Calculated properties

formula	symmetry	case	method	remark	ordinary Hall effect (OHE) coefficient in a weak a-axis magnetic field at 295 K (negative for electrons) [×10⁻¹⁰ m³/C]	normal Hall coefficient at 295 K in a weak magnetic field parallel to c (negative for n-type conduction) [×10⁻¹⁰ m³/C]	orientationally averaged weak-field ordinary Hall coefficient at 295 K [×10⁻¹⁰ m³/C]
Nb₅Si₃B	No. 193	r²SCAN geometry	LAK + Boltzmann transport with a constant relaxation time	the same calculation in r2SCAN missed its lab check on Hall coefficients for a constant mean free path; the mean Hall coefficient's sign depends on the scattering that is assumed	-5.42	1.67	-3.06